Computed values

At the DFT (r2SCAN) level, CrGa5 in P-1 shows a largest atomic magnetic moment of 1.56 μB, a saturation magnetisation μ_0M_s of 0.00 T and a magnitude of the spin polarization at the Fermi level of 0.00 %.